First-principles data

Task: estimate the harmonic transition-state theory on RPBE//rev-vdW-DF2 result for MoOF<sub>4</sub>* dissociation to MoF<sub>4</sub>* + O* on C<sub>2</sub>H<sub>5</sub>/Mo(110) with 3.6 C<sub>2</sub>H<sub>5</sub> species/nm² (cell cross-section 1.12 nm^2) (remark: the layer rearranges into a higher form than its reference, and a lower one may exist; it may split as it lands; may be too fast, as any rise to the separated fragments isn't counted).
Answer: lg(k<sub>fwd</sub>/s⁻¹) at 200 °C 11.5, lg(k<sub>fwd</sub>/s⁻¹) at 300 °C 11.8 and lg(k<sub>fwd</sub>/s⁻¹) at 400 °C 11.9

Task: estimate the harmonic transition-state theory on optB88-vdW//rev-vdW-DF2 result for the reaction RhCp(CO)2* → RhCp(CO)* + CO* on Rh(211) precovered with 11.2 H per nm² (cell cross-section 1.78 nm^2) (remark: the same calculation in rev-vdW-DF2 missed its lab check on clean surfaces' barriers; an adsorbate's ring lies on the surface, and has nearly left its metal; may be too fast, as any rise to the separated fragments isn't counted).
Answer: lg(k<sub>fwd</sub>/s⁻¹) at 200 °C 11.0, lg(k<sub>fwd</sub>/s⁻¹) at 300 °C 11.4 and lg(k<sub>fwd</sub>/s⁻¹) at 400 °C 11.7

Q: What does harmonic transition-state theory on RPBE//rev-vdW-DF2 give for the CHCHCCHCC* fragmentation step giving CCHCC* + C<sub>2</sub>H<sub>2</sub>* on an Ir(100) slab?
A: The lg(k<sub>fwd</sub>/s⁻¹) at 200 °C is -0.2, the lg(k<sub>fwd</sub>/s⁻¹) at 300 °C is 2.1, the lg(k<sub>fwd</sub>/s⁻¹) at 400 °C is 3.8 and the log10 of the reverse rate constant in s⁻¹ at 300 °C, per site at unit coverages is 1.8.

Q: What does harmonic transition-state theory on r2SCAN+rVV10//rev-vdW-DF2 give for HCOOH(ad) → CHOH(ad) + O(ad) on EtCp/Ru(10-15) (EtCp precoverage 1.8 × 10¹⁴ cm⁻²) (cell cross-section 1.69 nm^2) (remark: the same calculation in rev-vdW-DF2 missed its lab check on clean surfaces' barriers; an adsorbed state may be short-lived)?
A: The lg(k<sub>fwd</sub>/s⁻¹) at 200 °C is 3.3, the lg(k<sub>fwd</sub>/s⁻¹) at 300 °C is 5.0 and the lg(k<sub>fwd</sub>/s⁻¹) at 400 °C is 6.2.